Compound & System & Theory & Remark & Core-level Mo 3d5/2 binding energy (from the Fermi level, calibrated to one measured line) [eV] & Core-level Mo 3d5/2 binding-energy shift (relative to the substrate's own line) [eV] \\
\hline
bare Mo(110) & surface Mo atom (bonded to 10 Mo, and to F of the adsorbate; level with the adsorbate-free surface's top heavy atom; one of 7 alike) beside reacted SF6 (split into S (on Mo) and 6 × F (on Mo)), coverage 0.89 per nm² & PBEsol ΔSCF on r2SCAN+rVV10 geometries & its lab check passed, but had no case like this; other products may be lower & 227.85 & -0.04 \\